{"formula": "hydroxylated α-Al2O3 (0001) facet with bridge-bonded OH at a surface concentration of 15.3/nm²", "case": "C atom (in a molecule with no bond to the surface; bonded to H and 2 N; C-N 1.33 to 1.34 Å) of intact adsorbed 1,2,4-triazole, surface concentration Γ = 0.73 nm⁻²", "xc": "PBEsol ΔSCF on r²SCAN+rVV10 geometries", "BE(C 1s) relative to E_vac of the surface prior to adsorption (single-line experimental calibration) [eV]": 291.25}
{"formula": "pristine (-111) facet of m-HfO2", "case": "C atom (bonded to 3 C and Pt) of intact adsorbed Pt(MeCp)Me3, surface concentration Γ = 0.76 nm⁻²", "xc": "HSE06 ΔSCF on r²SCAN+rVV10 geometries", "remark": "its lab check passed, but had no case like this", "BE(C 1s) relative to E_vac of the surface prior to adsorption (single-line experimental calibration) [eV]": 290.61}
{"formula": "adsorbate-free (100) surface of Si0.5Ge0.5 with p(2×2)-ordered tilted dimers", "case": "C atom (bonded to 2 H and C, and to Si of the surface) of intact adsorbed C2H4, surface concentration Γ = 0.82 nm⁻²", "xc": "PBEsol ΔSCF on r²SCAN+rVV10 geometries", "remark": "one random arrangement of the alloy", "BE(C 1s) relative to E_vac of the surface prior to adsorption (single-line experimental calibration) [eV]": 288.80}
{"formula": "monoclinic ZrO2(-111) hydroxylated to 4.5 bridged OH groups/nm²", "case": "C atom (bonded to 3 H and Al; C-Al 1.97 Å) of intact adsorbed AlMe2Cl, surface concentration Γ = 0.75 nm⁻²", "xc": "HSE06 ΔSCF on r²SCAN+rVV10 geometries", "remark": "its lab check passed, but had no case like this; partly dissociated, with a bond stretched by over 18%; a bond of the surface opens", "BE(C 1s) relative to E_vac of the surface prior to adsorption (single-line experimental calibration) [eV]": 287.84}
{"formula": "amorphous Si3N4 with 4.3 F and 4.3 NH per nm²", "case": "C atom (bonded to 2 H, O and C) of intact adsorbed EtOH, coverage 0.86 per nm²", "xc": "HSE06 ΔSCF on r²SCAN+rVV10 geometries", "remark": "its lab check passed, but had no case like this; one small patch, and a learned potential made the glass; the surface is metastable, as it has a lower form", "BE(C 1s) relative to E_vac of the surface prior to adsorption (single-line experimental calibration) [eV]": 292.28}
{"formula": "bare (111) surface of cubic bixbyite In2O3", "case": "C atom (bonded to 2 H, N and C; C-N 1.48 Å, C-C 1.52 Å) of intact adsorbed Hf(NEtMe)4, surface concentration Γ = 0.56 nm⁻²", "xc": "r²SCAN ΔSCF on r²SCAN+rVV10 geometries", "remark": "its lab check passed, but had no case like this", "BE(C 1s) relative to E_vac of the surface prior to adsorption (single-line experimental calibration) [eV]": 291.15}
{"formula": "H-covered Ge(100)-p(2×1) with all dimers doubly occupied (one H per dimer Ge)", "case": "C atom (in C9H17N2Zr; bonded to H, 2 C and Zr; one of 5 alike) of the adsorbed product of the step Ge-H* + ZrCp(NMe2)3 → Ge-Zr(C5H5)(NMe2)2* + HNMe2, surface concentration Γ = 0.78 nm⁻²", "xc": "HSE06 ΔSCF on r²SCAN+rVV10 geometries", "remark": "its lab check passed, but had no case like this; the product may have lower forms", "BE(C 1s) relative to E_vac of the surface prior to adsorption (single-line experimental calibration) [eV]": 289.74}
{"formula": "α-cristobalite SiO2(101) with 4.9 single silanols per nm²", "case": "C atom (in C5H12CuNO; bonded to 2 H, N and C) of the adsorbed product of the step O-H* + Cu(dmap)2 → O-Cu(dmap)* + Hdmap (dmap = 1-dimethylamino-2-propoxo), coverage 0.61 per nm²", "xc": "PBEsol ΔSCF on r²SCAN+rVV10 geometries", "remark": "its lab check passed, but had no case like this; the product may have lower forms", "BE(C 1s) relative to E_vac of the surface prior to adsorption (single-line experimental calibration) [eV]": 291.99}
{"formula": "clean Cu(111)", "case": "C atom (bonded to 3 H and C; one of 3 alike) of intact adsorbed tBuOH, surface concentration Γ = 1.14 nm⁻²", "xc": "RPBE ΔSCF on r²SCAN+rVV10 geometries", "remark": "its lab check passed, but had no case like this; the hole is probably overscreened in this small cell", "C 1s binding energy (referenced to the Fermi level, calibrated to one measured line) [eV]": 284.92}
{"formula": "clean Ru(0001)", "case": "C atom (in C7H9; bonded to 2 H and 2 C) of the adsorbed product of the step Ru(EtCp)2 → Ru(EtCp)* + EtCp*, surface concentration Γ = 0.99 nm⁻²", "xc": "r²SCAN ΔSCF on r²SCAN+rVV10 geometries", "remark": "its lab check passed, but had no case like this; the product may have lower forms", "C 1s binding energy (referenced to the Fermi level, calibrated to one measured line) [eV]": 285.14}